Calculated properties

Compound	Space group	Functional	⟨ε2^inter⟩ (800–2500 nm)
RhMnGe	Ima2	DFT-r2SCAN	30
IrSc3	Pnma	DFT-r2SCAN	33
AlZn2CaSi	I-4m2	DFT-r2SCAN	18
Al8Mn4Gd	I4/mmm	DFT-r2SCAN	37